Calculations on the (311) facet of Ba₂ZnTeO₆ (Fm3̄m, cubic) with r2SCAN+rVV10 yield a surface energy per unit area of 1.43 J/m^2.

Calculations on the (131) facet of Co₈NiGe (Cmmm, orthorhombic) with DFT-r2SCAN yield a surface energy per unit area of 2.22 J/m^2.

With DFT-r2SCAN, we obtain for the (101̄4) facet of rhombohedral BiAlO₃ (R3c, rhombohedral) a surface energy per unit area of 1.20 J/m^2.

With DFT-r2SCAN, we obtain for the (0001) facet of ordered MgHf₀.₅Zr₀.₅O₃ (R3, rhombohedral) a surface energy per unit area of 1.07 J/m^2.

With r2SCAN+rVV10, we obtain for the (111) surface of LiInI4 (P21/c) a surface energy per unit area of 0.19 J/m^2.

With DFT-r2SCAN, we obtain for the (100) facet of BaAg₂Se₂ (I4₁/amd, tetragonal) (remark: may be polar) a surface energy per unit area of 0.45 J/m^2.

Calculations on the (105) facet of CsLiMnS₂ (I4̄m2, tetragonal) with DFT-r2SCAN yield a surface energy per unit area of 0.42 J/m^2.

Calculations on the (101̄) facet of Sn₂Ge (C2/m, monoclinic) with DFT-r2SCAN yield a surface energy per unit area of 0.88 J/m^2.